a fit to the RPA's screening (on r2SCAN's bands) predicts that Zn$_{4}$SeS$_{3}$ [P-43m] has an inverse screening length of 1.27 Å⁻¹.
a fit to the RPA's screening (on r2SCAN's bands) predicts that BaSrY$_{4}$O$_{8}$ [Pmc2$_{1}$] has an inverse screening length of 1.41 Å⁻¹.
a fit to the RPA's screening (on r2SCAN's bands) gives CdGeTeO6 [P312] an inverse screening length of 1.45 Å⁻¹.
a fit to the RPA's screening (on r2SCAN's bands) predicts that Bi$_{2}$ZnO$_{4}$ [C2/m] has an inverse screening length of 1.34 Å⁻¹.